First-principles data

an SnS-type monolayer of SnS, at +4% strain along the zigzag axis with the other axis held, uniform polarization reversal at fixed lattice, at the transition state by r2SCAN+rVV10 (remark: not checked against measurements) → distance from 5-fold coordinated tin to the nearest sulfur atom 2.54 Å, longest Sn-S distance for 5-coordinate Sn 3.32 Å